First-principles data

Crystal, Space group, Case, Theory, Remark, Result
surface reaction NH3_ad → NH2_ad + H_ad on Si-terminated TaSi2(10-12) in the presence of 7.9 coadsorbed N per nm², -, supercell area of 1.53 nm², RPBE//rev-vdW-DF2, "the barrier may be too high, as the path starts above the reactants' lowest state; the surface itself rearranges; the layer rearranges into a higher form than its reference, and a lower one may exist; the search may have missed a lower arrangement of the layer; may include a further rebuilding of the surface", "ΔΔE_TS (covered − clean, each vs. gas phase) -0.32 eV"
(100) facet of HfF4, -, "ligand transfer F* + BCl3 → Cl* + BFCl2, which hands Cl to a top Hf atom (originally bonded to 6 F; already with 1 Cl in place of as many F), 1.52 nm² supercell", HSE06-D3(BJ)//r²SCAN+rVV10, not checked against measurements, ΔE of the deepest bound state found vs. the separated reactants -0.87 eV; reaction energy from the deepest bound state found to the separated products 0.81 eV
rhombohedral Bi2Se3, #166, Cr_Bi defect, r²SCAN+rVV10, -, "minimum Cr–Se interatomic distance in charge state 0 2.57 Å; Cr displacement from the ideal lattice site, charge state 0 0.31 Å"
Mn substituting for Si at the B20 CoSi(001)/O-terminated α-quartz SiO2(0001) coincidence interface, -, "1 solute per 1.54 nm², 8:7 surface unit cell match, twist angle 0°, SiO2 strain 2.9% and 1.8%", DFT-r2SCAN, "this method missed its lab check; an idealized interface, with no sites tried inside the SiO2; the partner has distorted; r2SCAN probably overstates its magnetism; the host has moments that may be an artifact; the interface was relaxed in a higher electronic state; the fracture surfaces are metastable; the conductor would break within itself first; the bare oxygen-rich face may have a lower form", "Rice-Wang change in cleavage work per impurity atom (negative when embrittling), impurity left on the CoSi side of the cleaved interface 0.41 eV; W_sep(segregated) − W_sep(clean) per unit area, solute on the CoSi fracture surface 0.04 J m-2"
BF2(ads) → BF(ads) + F(ads) on the Ir(100) surface, -, -, harmonic transition-state theory on rev-vdW-DF2, this method missed its lab check on barriers, decadic logarithm of the forward rate coefficient in s⁻¹ at 200 °C 4.0; decadic logarithm of the forward rate coefficient in s⁻¹ at 300 °C 5.4; decadic logarithm of the forward rate coefficient in s⁻¹ at 400 °C 6.4; log10 of the backward rate constant in site⁻¹ s⁻¹ at 300 °C and unit coverages 7.7
fluorinated α-phase Al2O3(0001) with 15.3 F per square nanometre, -, "ligand transfer F* + GaCl3 → Cl* + GaFCl2, which hands Cl to a top Al atom (originally bonded to 3 O and 3 F), 1.37 nm² supercell", RPBE//r²SCAN+rVV10, r2SCAN+rVV10 missed its lab check on barriers; a surface atom is also pulled from its site; the product has a lower form, overall activation barrier including product desorption (maximum energy increase from any state to a subsequent one) 2.37 eV
Si2H6* dissociation to SiH3SiH2* + H* on the (110) face of Si-terminated Mo3Si carrying 3.7 PF3 per nm², -, supercell area of 1.35 nm², harmonic transition-state theory on optB88-vdW//rev-vdW-DF2, "the same calculation in rev-vdW-DF2 missed its lab check on clean surfaces' barriers; the layer rearranges into a higher form than its reference, and a lower one may exist", "decadic logarithm of the forward rate coefficient in s⁻¹ at 200 °C 12.4; decadic logarithm of the forward rate coefficient in s⁻¹ at 300 °C 12.5; decadic logarithm of the forward rate coefficient in s⁻¹ at 400 °C 12.7; log10 of the backward rate constant in site⁻¹ s⁻¹ at 300 °C and unit coverages 9.7; log10 of the reactive sticking coefficient at 300 °C, neglecting site blocking by the layer 0.0"
the reaction Rh(EtCp)(CO)2* → Rh(EtCp)(CO)* + CO* on Rh(111) precovered with 7.6 CO per nm², -, 1.57 nm² cell, harmonic transition-state theory on r²SCAN+rVV10//rev-vdW-DF2, "the same calculation in rev-vdW-DF2 missed its lab check on clean surfaces' barriers; any barrier to entering the layer is left out; the slab's lower magnetic state isn't used; may be too fast, as any rise to the separated fragments isn't counted", "log10 of the reactive sticking coefficient at 300 °C, neglecting site blocking by the layer 0.0"
Ga-Zn-O in the amorphous phase (Ga:Zn at. ratio 1:2), -, "O atom (bonded to 1 Ga and 2 Zn; 3.92 Å from the defect) at an O vacancy (charge 0; the missing O was bonded to 1 Ga and 3 Zn; nearest metals Zn at 1.6 Å, Zn at 1.7 Å, Ga at 1.8 Å, Zn at 2.3 Å and Zn at 3.5 Å)", DFT-r2SCAN, such values missed their lab check; a learned potential made the glass, ¹⁷O quadrupolar coupling constant C_Q 4.65 MHz; η_Q 0.74
"bare θ-TaN(0001), ending in Ta", -, "O atom (in C6MoO6; bonded to C, and to 2 Ta of the surface; one of 2 alike) of reacted Mo(CO)6 (split into C5MoO5 (on Ta) and CO (on Ta)), coverage 1.12 per nm²", r²SCAN ΔSCF on r²SCAN+rVV10 geometries, "not checked against measurements; the surface is metastable, as it has a lower form; other products may be lower", "O 1s XPS chemical shift (work function of the adsorbate-free surface added) from O bound to C in gas-phase molybdenum hexacarbonyl -2.89 eV; initial-state part of the O 1s shift (relative to O bonded to C in gaseous hexacarbonylmolybdenum, after adding the adsorbate-free surface's work function) 0.08 eV; final-state (screening) part of the O 1s shift (relative to O bonded to C in gaseous hexacarbonylmolybdenum, after adding the adsorbate-free surface's work function) -2.97 eV"
H transfer to the surface (SiH3N(CH3)2* → SiH2N(CH3)2* + H*) on the Si-terminated (112) slab of tetragonal WSi2 with a preadsorbed F layer of 14.5 atoms nm⁻², -, supercell area of 1.24 nm², rev-vdW-DF2, "this method missed its lab check on clean surfaces' barriers; the surface itself rearranges; the layer rearranges into a higher form than its reference, and a lower one may exist; the layer has a lower arrangement that the search missed; may include a further rebuilding of the surface", transition-state energy relative to the adsorbed reactant 1.00 eV
In-Zn-O in the amorphous phase (In:Zn at. ratio 5:1), -, "O atom (bonded to 4 In; 2.85 Å from the defect) at an O vacancy holding one H (charge +1; as H on metal; the missing O was bonded to 3 In; nearest metals In at 2.1 Å, In at 2.3 Å, In at 2.4 Å, Zn at 3.1 Å and In at 3.8 Å)", DFT-r2SCAN, "not checked against measurements; a learned potential made the glass; without the cell's charged background, about 0.2 eV higher per unit of positive charge; with the core hole its sign may differ", "initial-state O 1s core-level binding energy shift relative to the O average in the defect-free film 0.11 eV; O 1s binding energy shift in the initial-state approximation, relative to the same atom without the defect 0.09 eV"
amorphous 3:1:1 indium-gallium-zinc oxide, -, "O atom (bonded to 2 In and 1 Ga at 1.87 to 2.13 Å), quenched sample no. 7, free of defects", r²SCAN with semicore states, such values missed their lab check; a learned potential made the glass, ¹⁷O quadrupolar coupling constant C_Q 3.96 MHz
Ga-Zn-O in the amorphous phase (Ga:Zn at. ratio 1:5), -, "O atom (bonded to 1 Ga and 2 Zn; 3.50 Å from the defect) at an O vacancy with one H 2.3 Å away (charge -1; as H on metal; the missing O was bonded to 2 Ga and 1 Zn; the metals nearest to the vacant site are Ga at 1.6 Å, Ga at 1.8 Å, Zn at 2.5 Å, Zn at 2.9 Å and Zn at 3.3 Å)", LAK on r²SCAN geometries, "such values missed their lab check; a learned potential made the glass; metals trap two of the electrons, and in HSE06 such forms are almost never as stable as charge +1", ¹⁷O quadrupolar coupling constant C_Q 5.35 MHz
hydroxylated monoclinic HfO2 (-111) facet with 2.3 terminal OH and 2.3 μ-OH groups per nm², -, "C atom (in C10H24N3W; bonded to N and 3 C; C-N 1.50 Å, C-C 1.53 to 1.54 Å) of the adsorbed product of the step O-H* + W(NtBu)2(NMe2)2 → O-W(NtBu)2(NMe2)* + HNMe2, surface coverage 0.76 nm⁻²", PBEsol ΔSCF on r²SCAN+rVV10 geometries, not checked against measurements; the product may have lower forms, core-level C 1s binding-energy shift (relative to C bonded to N and 3 C in gaseous W(NtBu)2(NMe2)2) -0.45 eV
β-Si3N4(0001) with 6.0 NH2 and 6.0 NH per nm², -, "band of the antisymmetric Mo-Cl stretch of Cl bonded to Mo (one mode per cell) at the reacting site after the step N-MoCl4* + NH3 → N-MoCl3(NH2)* + HCl (earlier: MoCl5 binds at N-H and loses Cl as HCl; one surface proton had also moved), 1.5 nm² cell", DFT-PBEsol, the product may have lower forms, bond length averaged over the stretching bonds 2.357 Å
amorphous In-Zn oxide (In:Zn = 2:1), -, "In atom (bonded to 6 O; 3.72 Å from the defect) at an O vacancy with one H 3.7 Å away (charge -1; as H on metal; the missing O was bonded to 1 In and 2 Zn; the metals nearest to the vacant site are Zn at 1.7 Å, In at 1.8 Å, Zn at 1.8 Å, Zn at 3.0 Å and In at 3.4 Å)", DFT-r2SCAN, "not checked against measurements; a learned potential made the glass; it may ionize in a larger cell; metals trap two of the electrons, and in HSE06 such forms are almost never as stable as charge +1; without the cell's charged background, about 0.2 eV higher per unit of positive charge; with the core hole its sign may differ", "initial-state In 1s core-level binding energy shift relative to the In average in the defect-free film -0.40 eV; In 1s binding energy shift in the initial-state approximation, relative to the same atom without the defect 0.00 eV"
single GaSe-type AlSe layer on a single HfSe2 layer in antiparallel orientation and AbC AccA registry, -, "stacking listed bottom to top, anions in uppercase, layers strained to a common in-plane lattice constant", r²SCAN+rVV10, not checked against measurements, VBM at Γ relative to the vacuum level above -5.829 eV; share of the VBM partial charge density in layer 1 from the bottom 100 %; share of the VBM partial charge density in layer 2 from the bottom 0.00 %; E_CBM at M w.r.t. the vacuum above the top surface -4.916 eV; layer 1 contribution to the CBM (layers counted from the bottom) 99 %; layer 2 contribution to the CBM (layers counted from the bottom) 1 %
"zinc-blende ZnS(110), with one H2S for each top Zn, a third of them split into SH and H", -, "band of the S-H stretch of SH bonded to Zn (one mode per cell) at the reacting site before the step S-H* + HfCl4 → S-HfCl3* + HCl, 1.2 nm² cell", rev-vdW-DF2, -, ν̃_harm 2544 cm^-1
Ge, -, "Si_Ge–N_Ge complex, at the measured lattice, charge -1, Cs symmetry, local vibrational mode: the 5th highest of 5, an asymmetric Ge-Si-Ge stretch", DFT-r2SCAN, -, "fractional contribution of the defect's silicon atom to the kinetic energy of the mode 0.73; mode KE fraction on one Ge at 2.51 Å from defect Si (higher of 2 values) 0.08; squared amplitude of the normalised mass-weighted eigenvector on a Ge atom 2.51 Å from the defect Si, smaller of 2 such values 0.07; fractional contribution of the defect's nitrogen atom to the kinetic energy of the mode 0.04; fractional contribution to the mode kinetic energy from a Ge neighbour 1.98 Å away from the N of the defect 0.02; vibration angle of the defect's Si atom from a ⟨110⟩ direction 3 °"
polar orthorhombic (Pca21) ZrO2 with Sc on 6.25% of the cation sites and H on 3.12% of the anion sites, -, "stress-free, one quasi-random Zr30Sc2O62H2 cell, single domain, axis 1 the long one and 3 along the polarization as counted from fluorite", DFT-r2SCAN, not checked against measurements, elastic modulus C11 348 GPa; elastic modulus C22 376 GPa; elastic modulus C33 376 GPa; elastic modulus C23 124 GPa; elastic modulus C13 101 GPa; elastic modulus C12 132 GPa
bare Pt(111), -, "reaction MoOCl4 → MoOCl3* + Cl* (dissociative adsorption), 1.07 nm² cell", r²SCAN+rVV10, its electronic state is in doubt; the saddle covers only a later part of the step, transition-state interatomic distance of the Mo–Cl bond broken in the reaction 3.56 Å; lower bound on the imaginary vibrational wavenumber of the transition state 48 cm^-1
amorphous 1:2:1 indium-gallium-zinc oxide, -, "Ga atom (with a share of the trapped electrons; neighbours O at 1.84, 1.89 and 1.91 Å; nearest metal In at 2.85 Å; 1.7 Å from the defect) at an O vacancy (charge 0; the missing O was bonded to 1 In, 1 Ga and 1 Zn; nearest metals Ga at 1.7 Å, In at 1.8 Å, Zn at 1.9 Å, Ga at 3.7 Å and In at 4.0 Å)", DFT-r2SCAN, not checked against measurements; a learned potential made the glass; with the core hole its sign may differ, "initial-state Ga 1s core-level binding energy shift relative to the Ga average in the defect-free film 0.50 eV; Ga 1s binding energy shift in the initial-state approximation, relative to the same atom without the defect 0.62 eV"
amorphous-phase GeSe, -, "reaction Ge-Ge + CH3OH → Ge-OCH3 + H-Ge of one molecule with one Ge-Ge bond, at one 2.55 Å bond picked for a low transition state, with the attacked Ge bonded to 1 Se and 3 Ge, and the leaving Ge to 3 Se and 1 Ge at angles of 110°, 110° and 127° to the bond, in the product", r²SCAN+rVV10, a learned potential made the glass; other bonds change too, r(Ge_attacked···Ge_leaving) 3.37 Å; Ge–O distance (attacked atom to the molecule's O) 1.89 Å; distance d(O–H) between the molecule's O and the H being transferred 2.37 Å; Ge(leaving)–H(transferred) distance 1.54 Å